Simulation summary

BaCaBiBr (R-3m), uniaxially strained by -1.5% along [1-100]; PET-OMAD-S (machine-learned potential); E(ε) − E(0): 0.591 meV atom⁻¹; tension-positive uniaxial stress: -0.335 GPa
Mo₆C₅ (C2/m), fixed Nb₆C₅ cell; HSE06; electronic DOS in a window of about ±0.4 eV centered on the Fermi energy: 0.468 states/eV per atom
BaF₂ (P4/nmm), uniaxially strained by -1.5% along [110]; HSE06; calculated VBM–CBM gap: 8.47 eV [measured: unstrained BaF2 (phase not stated): band gap = 10.75 eV (4.2 K, direct, from n = 1, 2 exciton series extrapolation, exciton series in ε2)]
Hf10Ga6N (P-31m), +2.25% shear strain between [11-20] and [1-100]; PBEsol; electronic DOS in a window of about ±0.4 eV centered on the Fermi energy: 0.675 states/eV per atom; E(ε) − E(0): 1.925 meV atom⁻¹; shear stress τ: 1.616 GPa
ZrW₃ (Immm); PET-OMAD-S (machine-learned potential); Hill shear modulus: 78.58 GPa; VRH Young's modulus: 210.5 GPa; Poisson's ratio from the Hill-averaged bulk and shear moduli: 0.340; polycrystalline longitudinal elastic wave velocity v_l: 4.514 km/s; S-wave velocity of the polycrystalline material: 2.224 km/s; θ_D from the mean sound velocity: 290.3 K
PbSi₇C₃Ge₅ (R3m), pressure: 12 GPa; PBEsol; calculated VBM–CBM gap: 0.00 eV
Sr₂PdLiAs₂ (P-6m2), uniaxially strained by +1% along [010]; PET-MAD-S 1.6 (machine-learned potential); average volume per atom: 23.7 Å³ per atom
Sr₂AuBiO₆ (C2/m); r²SCAN; lattice parameter along the a axis: 11.38 Å; unit cell dimension b: 5.598 Å; unit-cell parameter c: 5.162 Å; ρ: 7.389 g/cm3; mean nearest-neighbour (NN) spacing: 2.101 Å; interaxial angle β in the conventional cell: 112.3 degrees
Ga2SeTe2 (Imm2); r²SCAN; average volume per atom: 30.2 Å³ per atom
Mn₂CoPd₉ (I4/mmm), I4/mmm chemical order, 56% hetero-pairs; EV93; magnetization M: 1.03 μB/atom
Co₃PdNi₄ (Cm); EAM (force field); bulk modulus: 172 GPa
YGeTaO₆ (P312); N12; ΔH_f: -2.68 eV per atom